compound & case & method & remark & result \\
\hline
dissociation of SiH₃N(CH₃)₂* into SiH₂N(CH₃)₂* and H* on the Si-terminated C54 TiSi₂(111) surface precovered with 5.9 I atoms/nm² & 1.36 nm² of surface per periodic cell & harmonic transition-state theory on rev-vdW-DF2 & this method missed its lab check on clean surfaces' barriers; an adsorbed state may be short-lived; the layer has a lower arrangement that the search missed; the saddle has no imaginary mode on a rigid slab; the surface itself rearranges; may be too fast, as any rise to the separated fragments isn't counted & log10 k_fwd (s⁻¹) at 200 °C 2.1; log10 k_fwd (s⁻¹) at 300 °C 3.4; log10 k_fwd (s⁻¹) at 400 °C 4.3 \\
Rh(acac)(CO)₂* dissociation on Rh(100) (forming Rh(CO)₂* + acac*) & acac: acetylacetonate & harmonic transition-state theory on RPBE//rev-vdW-DF2 & - & log10 k_fwd (s⁻¹) at 200 °C 5.7; log10 k_fwd (s⁻¹) at 300 °C 7.2; log10 k_fwd (s⁻¹) at 400 °C 8.2; log10(k_rev/s⁻¹) at 300 °C, per site at unit coverages 5.3; log10 of the reactive sticking coefficient at 300 °C -1.1 \\
CH₂CH* → C₂H₂* + H* on Al-precovered Al/Rh-terminated RhAl(110) (15.8 Al/nm²) & 1.01 nm² of surface per periodic cell & harmonic transition-state theory on optB88-vdW//rev-vdW-DF2 & the same calculation in rev-vdW-DF2 missed its lab check on clean surfaces' barriers; the surface itself rearranges & log10 k_fwd (s⁻¹) at 200 °C 4.3; log10 k_fwd (s⁻¹) at 300 °C 5.8; log10 k_fwd (s⁻¹) at 400 °C 6.9; log10(k_rev/s⁻¹) at 300 °C, per site at unit coverages 6.0 \\
the reaction CCHCHCCHC* → CCHCHC* + CHC* on Al/Ru-terminated RuAl(110) & - & harmonic transition-state theory on rev-vdW-DF2 & this method missed its lab check on barriers & log10 k_fwd (s⁻¹) at 200 °C 1.8; log10 k_fwd (s⁻¹) at 300 °C 3.9; log10 k_fwd (s⁻¹) at 400 °C 5.4; log10(k_rev/s⁻¹) at 300 °C, per site at unit coverages 2.6 \\
decomposition of adsorbed Ru(CO)₄ to adsorbed Ru(CO)₃ and adsorbed CO on the Ru(0001) surface & - & harmonic transition-state theory on rev-vdW-DF2 & this method missed its lab check on barriers; a ligand is bound by another atom than usual; it probably has a faster way to split; an earlier saddle may be higher & log10 k_fwd (s⁻¹) at 200 °C 11.0; log10 k_fwd (s⁻¹) at 300 °C 11.5; log10 k_fwd (s⁻¹) at 400 °C 11.9; log10(k_rev/s⁻¹) at 300 °C, per site at unit coverages 6.6 \\
reaction Ti(N(CH3)2)2Cl2* → Ti(CH3NCH2)(N(CH3)2)Cl2* + H* on Al-terminated γ-TiAl(110) precovered with 17.5 Al per nm² & 1.37 nm² of surface per periodic cell & harmonic transition-state theory on RPBE//rev-vdW-DF2 & the barrier may be too high, as the path starts above the reactants' lowest state; the barrier may be too low, as DFT didn't follow the whole path; may be too fast, as any rise to the separated fragments isn't counted; the reactant is unbound in this method, so this means little & log10 k_fwd (s⁻¹) at 200 °C 5.9; log10 k_fwd (s⁻¹) at 300 °C 7.2; log10 k_fwd (s⁻¹) at 400 °C 8.1 \\
dissociation of adsorbed Zr(CH₃CH(CH₂)CH₃)I3 into adsorbed ZrI₃ and adsorbed CH₃CH(CH₂)CH₃ on Al-terminated D023-ZrAl₃(110) & - & harmonic transition-state theory on rev-vdW-DF2 & this method missed its lab check on barriers; close to its periodic image, so may depend on the cell's size & log10 k_fwd (s⁻¹) at 200 °C 6.4; log10 k_fwd (s⁻¹) at 300 °C 7.5; log10 k_fwd (s⁻¹) at 400 °C 8.4; log10(k_rev/s⁻¹) at 300 °C, per site at unit coverages 7.8 \\
reaction Ni(EtCp)2* + H* → Ni(EtCp)* + EtCpH* on Ni(111) & EtCpH: 1-ethylcyclopentadiene & harmonic transition-state theory on RPBE//rev-vdW-DF2 & the path may rise further; only an estimate, as no saddle converged & base-10 logarithm of the per-site forward rate constant in s⁻¹ at 200 °C and unit coverages 6.4; base-10 logarithm of the per-site forward rate constant in s⁻¹ at 300 °C and unit coverages 7.5; base-10 logarithm of the per-site forward rate constant in s⁻¹ at 400 °C and unit coverages 8.3; log10(k_rev/s⁻¹) at 300 °C, per site at unit coverages 2.0 \\
the reaction CH3NH2* → CH3NH* + H* on Si-terminated Mo5Si3(110) & - & harmonic transition-state theory on RPBE//rev-vdW-DF2 & - & log10 k_fwd (s⁻¹) at 200 °C 4.3; log10 k_fwd (s⁻¹) at 300 °C 5.7; log10 k_fwd (s⁻¹) at 400 °C 6.7; log10(k_rev/s⁻¹) at 300 °C, per site at unit coverages -1.3; log10 of the reactive sticking coefficient at 300 °C -8.2 \\
the reaction Si3H8* → SiH3SiH2SiH2* + H* on Si-terminated NiSi2(111) precovered with 1.7 PF3 per nm² & 1.15 nm² cell & harmonic transition-state theory on RPBE//rev-vdW-DF2 & only an estimate, as no saddle converged; the reactant is unbound in this method, so this means little & log10 k_fwd (s⁻¹) at 200 °C 5.6; log10 k_fwd (s⁻¹) at 300 °C 6.7; log10 k_fwd (s⁻¹) at 400 °C 7.6 \\
the reaction MoO2Br2* → MoO2Br* + Br* on Mo(321) precovered with 10.8 H per nm² & 1.11 nm² cell & harmonic transition-state theory on optB88-vdW//rev-vdW-DF2 & the same calculation in rev-vdW-DF2 missed its lab check on clean surfaces' barriers; it may split as it lands; a ligand has nearly left the adsorbed molecule; the layer rearranges into a higher form than its reference, and a lower one may exist; may be too fast, as any rise to the separated fragments isn't counted & log10 k_fwd (s⁻¹) at 200 °C 10.4; log10 k_fwd (s⁻¹) at 300 °C 10.7; log10 k_fwd (s⁻¹) at 400 °C 10.9 \\
SiH₂I₂* → SiHI₂* + H* step on a CoSi(100) slab with Co/Si termination and 1.3 iPr-amd per nm² already adsorbed & 1.56 nm² cell, iPr-amd: N,N'-diisopropylacetamidinate & harmonic transition-state theory on r2SCAN+rVV10//rev-vdW-DF2 & the same calculation in rev-vdW-DF2 missed its lab check on clean surfaces' barriers; the slab's lower magnetic state isn't used & log10 k_fwd (s⁻¹) at 200 °C 11.2; log10 k_fwd (s⁻¹) at 300 °C 11.6; log10 k_fwd (s⁻¹) at 400 °C 11.9; log10 of the reactive sticking coefficient at 300 °C, neglecting site blocking by the layer 0.0 \\
the reaction Ir(cyclo[CCH2CH2CHCHCH2CH2CH])(EtCp)* → Ir(EtCp)* + cyclo[CCH2CH2CHCHCH2CH2CH]* on Ir(111) & - & harmonic transition-state theory on r2SCAN+rVV10//rev-vdW-DF2 & the same calculation in rev-vdW-DF2 missed its lab check on barriers; an adsorbate's ring lies on the surface, and has nearly left its metal; no saddle was found on the path & log10 k_fwd (s⁻¹) at 200 °C -0.6; log10 k_fwd (s⁻¹) at 300 °C 2.0; log10 k_fwd (s⁻¹) at 400 °C 3.9 \\
reaction CoCp(CO)2* → CoCp(CO)* + CO* on Si-terminated CoSi2(111) precovered with 3.4 (Cp) per nm² & 1.49 nm² of surface per periodic cell & harmonic transition-state theory on optB88-vdW//rev-vdW-DF2 & the same calculation in rev-vdW-DF2 missed its lab check on clean surfaces' barriers; the barrier may be far too high, as the path may not begin at the reactant's lowest pose; the layer rearranges into a higher form than its reference, and a lower one may exist; the search may have missed a lower arrangement of the layer; may be too fast, as any rise to the separated fragments isn't counted & log10 k_fwd (s⁻¹) at 200 °C -4.3; log10 k_fwd (s⁻¹) at 300 °C -1.7; log10 k_fwd (s⁻¹) at 400 °C 0.1; log10 of the reactive sticking coefficient at 300 °C, neglecting site blocking by the layer -11.9 \\
Hf(NH₂)F₄* + H* → Hf(NH₂)F₃* + HF* on HfN(100) (Hf/N termination) & - & harmonic transition-state theory on r2SCAN+rVV10//rev-vdW-DF2 & the same calculation in rev-vdW-DF2 missed its lab check on barriers; a much lower path may exist; the path's real top is probably higher; probably too high; only an estimate, as no saddle converged; a reactant or product has no intact minimum & base-10 logarithm of the per-site forward rate constant in s⁻¹ at 200 °C and unit coverages -36.1; base-10 logarithm of the per-site forward rate constant in s⁻¹ at 300 °C and unit coverages -27.4; base-10 logarithm of the per-site forward rate constant in s⁻¹ at 400 °C and unit coverages -21.3 \\
reaction Sc(Me-amd)Cp2* → Sc(CH3NC(CH3)NCH2)Cp2* + H* on Al/Sc-terminated Al3Sc(111) precovered with 10.3 Sc per nm² & 2.03 nm² cell, Me-amd: N,N'-dimethylacetamidinate & harmonic transition-state theory on rev-vdW-DF2 & this method missed its lab check on clean surfaces' barriers; the program warned about an electronic state; an adsorbate's ring lies on the surface, and has nearly left its metal; an adsorbed state may be short-lived; it may split as it lands; may be too fast, as any rise to the separated fragments isn't counted; further bonds break past the saddle & log10 k_fwd (s⁻¹) at 200 °C 12.0; log10 k_fwd (s⁻¹) at 300 °C 12.1; log10 k_fwd (s⁻¹) at 400 °C 12.3 \\